Calculated properties

When Hf₂NbO₆ (space group P3̄m1) (uniaxial strain ∥ [0001]: -1.2%) is calculated with MACE-MPA-0 (machine-learned potential), the volume is 11 Å³/atom. We ran PBE+D3(BJ) on TiS₂ (space group P3̄m1) (constrained to the SnS₂ lattice) and found that its lowest optical phonon at the zone centre (negative if imaginary) is -71.86 cm⁻¹. When Sc₂Ta₂Al₃ (space group P6/mmm) ((0001) biaxial strain, ε = +0.5%) is calculated with PBEsol, the density of states within about 0.2 eV of the Fermi level is 0.587 states/eV per atom, the energy relative to the unstrained cell is 0.677 meV/atom and the mean in-plane stress, positive in tension is 1.394 GPa. We ran PBEsol on NaLiFe₂F₆ (space group Amm2) and found that its computed band gap is 0.0 eV. We ran HSE06@PBE on GeSi₃O₈ (space group C2) (uniaxial [010] strain of +1.6%, laterally clamped) and found that its computed band gap is 6.8 eV. We ran PW91 on TaNb3P4 (space group C2) (-3% biaxial strain in the (001) plane) and found that its computed band gap is 0.0 eV. When PbSi₇C₈ (space group P3m1) (uniaxial strain ∥ [0001]: -0.75%) is calculated with PET-MAD-S 1.6 (machine-learned potential), the energy relative to the unstrained cell is 0.949 meV/atom and the uniaxial stress, positive in tension is -3.474 GPa. We ran PBEsol on Ru4RhCo3 (space group Pmm2) (-1% biaxial strain in the (001) plane) and found that its longest distance from Co to its first shell of neighbours is 2.660 Å and its strain normal to the (001) plane is 0.747 %. We ran PET-MAD-S 1.6 (machine-learned potential) on Ag₃AsSe₃ (space group R3c) ((0001) biaxial strain, ε = -3%) and found that its energy relative to the unstrained cell is 3.472 meV/atom and its mean in-plane stress, positive in tension is -0.655 GPa. When MnFe₂ (space group Fmmm) is calculated with PBE, the density of states within about 0.2 eV of the Fermi level is 1.145 states/eV per atom, the mean Fermi velocity is 3.019 10⁵ m/s, the spin polarisation near the Fermi level is 45.87 % and the largest spin moment on one atom is 2.155 μB. We ran PBE on InGaN₂ (space group P3m1) ((101̄0) biaxial strain, ε = +1%) (remark: without LO-TO splitting) and found that its highest zone-center phonon frequency is 606 cm-1. We ran PBE on MnSe (space group Fm3̄m) and found that its net magnetic moment is 2.3 μB/atom.